Simulation summary

With PBEsol, we obtain for the (10-10) facet of Hf2ZrC3 (P-3m1, no. 164) (5.7-Å-thick slab) an average nearest-neighbor distance of 2.126 angstrom, a distance between the top and bottom atomic planes of the slab of 4.321 angstrom and a minimum distance between any two atoms of 2.122 angstrom.